formula & case & functional & remark & result \\
\hline
Si0.5Ge0.5(100)-(2×1), with one Cl on each dimer atom & O atom (in OH; bonded to H, and to Si of the surface) of reacted H2O2 (split into 2 × OH (on Si)), coverage 0.82 per nm² & PBEsol ΔSCF on r2SCAN+rVV10 geometries & not checked against measurements; one random arrangement of the alloy; other products may be lower & O 1s BE shift (ref. O bound to H and O in H$_2$O$_2$ gas) -3.14 eV \\
an extra Ni atom in amorphous Al2SiO5 & charge +2, Fermi level at mid-gap, mean over cells' lowest sites & r2SCAN+rVV10 on r2SCAN geometries & not checked against measurements; a learned potential made the glass & dissolution energy relative to bulk Ni 1.73 eV; solution energy relative to a free nickel atom -3.12 eV \\
fluorinated (111) surface of cubic bixbyite In$_2$O$_3$, 3.4 F atoms/nm² & ligand transfer F* + Ga(NMe2)3 → NMe2* + GaF(NMe2)2, which hands NMe2 to a top In atom (originally bonded to 3 O and 3 F), surface area of 1.78 nm² per cell & HSE06-D3(BJ)//r2SCAN+rVV10 & r2SCAN+rVV10 missed its lab check on barriers; a higher saddle may lie on the way; the reagent may bind far more strongly at the surface's O & intrinsic barrier from the adsorbed state 2.25 eV \\
MgO(100), initially bare, with O swapped for 2 F at 2.8 nm⁻² & recoil ejection of MgF from the surface, kick along the outward normal to the group MgF as a whole with ligands that it shared with its neighbours, which has 3 Mg-F and 1 F-Mg bonds to the surface and whose Mg is outermost, 1.41 nm² cell at 0 K, one trajectory after a recoil of 15.66 eV & r2SCAN molecular dynamics & - & spin magnetic moment within the atom-centered spheres of the MgF at 6.51 fs into the trajectory 0.00 μ_B; spin magnetic moment within the atom-centered spheres of the MgF at 13.23 fs into the trajectory 0.00 μ_B; spin magnetic moment within the atom-centered spheres of the MgF at 20.01 fs into the trajectory 0.00 μ_B; spin magnetic moment within the atom-centered spheres of the MgF at 26.69 fs into the trajectory 0.00 μ_B; spin magnetic moment within the atom-centered spheres of the MgF at 35.38 fs into the trajectory 0.00 μ_B; spin magnetic moment within the atom-centered spheres of the MgF at 44.93 fs into the trajectory 0.00 μ_B \\